Simulation summary

| Crystal | Symmetry | System | Functional | Result |
|---|---|---|---|---|
| trigonal BCaO₅Sb | #152 | - | GGA-PBEsol | electron band mass 0.48 m_e |
| Bi2InS4I | C2/m | +3% biaxial strain in the (001) plane, other dimensions held | r2SCAN meta-GGA | calculated minimum direct energy gap 1.448 eV |